DFT results

Task: estimate the HSE06 result for a neutral Ag vacancy (site 2 of 2) in PdAg2 [Pnma] (Pd-rich limit, 36-atom supercell) (remark: doubtful: it includes the strain energy of another functional's geometry).
Answer: formation energy 0.8 eV

Q: What does HISS give for a NiAs-type CoSb(11-20) slab [P6_3/mmc] (thickness t = 9.6 Å)?
A: The work function Φ is 5.1 eV.

Q: What does optPBE-vdW give for La8Sb2Se5S [Fmmm] (near configuration) (remark: doubtful: it includes the strain energy of another functional's geometry)?
A: The pair interaction energy (negative = attractive) is -0.018 eV.

Task: estimate the r²SCAN+rVV10 result for Sr4PbSe5 [I4/m].
Answer: mean atomic volume 30 Å3/atom

Q: What does LAK give for Pb3S2Te [C2/c] (remark: doubtful)?
A: The m_e* is 0.19 mₑ.

Q: What does r2SCAN give for Cu substituting for Si in Bi4Si3O12 [I-43d] (1 in 6)?
A: The doped-site bond distance d_avg, averaged over the 4 nearest neighbours is 1.820 Å and the relative change in mean atomic volume is -1.023 %.

Q: What does HSE06 give for Sn5PbSiO8 [Imm2] (dopants far apart) (remark: doubtful: the cells may differ in a second way, such as a distortion that only some of them made, so their differences needn't come from the stated change)?
A: The pair interaction energy (negative = attractive) is -0.078 eV.

Task: estimate the PBEsol+DMFT result for Ti6Ru4CuRh [I4/mmm].
Answer: maximum long-time d-shell magnetic moment in the paramagnetic phase 0.108 μB, largest instantaneous d-electron local moment 1.591 μB and mass enhancement factor 1.142

Task: estimate the HSE06 result for a Pb-on-Sn substitution in Au2Cu2Sn [P4/mbm] (on 1 of 6 sublattice sites).
Answer: electronic density of states near the Fermi level (within about 0.4 eV) 0.210 states/eV per atom

Q: What does HSE06 give for a Ta-on-Ti substitution in Ti2In3 [P4/m] (on 1 of 12 sublattice sites)?
A: The electronic density of states near the Fermi level (within about 0.4 eV) is 0.422 states/eV per atom.

Task: estimate the LDA result for a neutral Ti antisite on the Ta site (site 1 of 2) in TiTaC [R3m] (24-atom cell, μ_i = μ_i(pure element)) (remark: doubtful: it includes the strain energy of another functional's geometry).
Answer: formation energy -0.3 eV

Q: What does BEEF-vdW give for a neutral F vacancy (site 3 of 3) in AgSnF6 [P-1] (32-atom cell, μ_i = μ_i(pure element)) (remark: doubtful: it includes the strain energy of another functional's geometry)?
A: The formation energy is 1.6 eV.

Q: What does HSE06 give for a Sr2Pd2Bi3(100) slab [C2/m] (thickness t = 10.6 Å)?
A: The calculated E_g is 0.0 eV.

Q: What does r²SCAN+rVV10 give for a 2D slab of MnPd2O6 [P-31m] (1L)?
A: The cleaving energy is 0.4 J/m2.

Q: What does BEEF-vdW give for ScCr6Ge6 [P6/mmm]?
A: The calculated E_g is 0.0 eV.

Task: estimate the PBEsol+DMFT result for a RuN2(100) slab [Pnnm] (thickness t = 4.1 Å).
Answer: maximum long-time d-shell magnetic moment in the paramagnetic phase 0.203 μB, largest instantaneous d-electron local moment 1.579 μB and mass enhancement factor 1.232